Simulation summary

PdAuSb4 (P21/c) | r2SCAN | unscreened plasma energy of free electrons: 4.16 eV | least unscreened plasma energy over polarisations: 4.02 eV | lowest plasmon: 15.66 eV | plasmonic quality −ε1/ε2 at 633 nm: 0.00 | sunlight absorbed by an opaque piece: 38 % | daylight through a 10 nm film: 13 %
Li4Sn3Se8 (R-3m) | r²SCAN with spin–orbit coupling | r2SCAN gap with the coupling: 0.62 eV
NiTi2O2(PO4)2 (P21/c) | r²SCAN+U | mean Bader charge (Ni): 1.41 e | mean Bader charge (Ti): 2.42 e | mean Bader charge (P): 3.91 e | mean Bader charge (O): -1.41 e
Tl2Po3 (C2/c) | r²SCAN+rVV10 | volume: 36 Å³ per atom
Y6Bi3SbAs2 (C2/m) | r²SCAN+rVV10 | elastic constant (C44): 68.7 GPa | elastic constant (C55): 36.3 GPa | elastic constant (C66): 33.0 GPa | elastic constant (C15): 16.4 GPa | elastic constant (C25): -9.4 GPa | elastic constant (C35): -8.0 GPa
Cs3ScF6 (P21/c) | r²SCAN with spin–orbit coupling | r2SCAN gap with the coupling: 7.29 eV
SrGaSi (Pmmm) | r2SCAN | volume: 24 Å³ per atom
NiZnGa4 (P4/mcc) | r2SCAN | absorption of a small sphere in water (400 to 700 nm): 8.6 μm²/μm³ | absorption of a small sphere in water (700 to 1350 nm): 2.6 μm²/μm³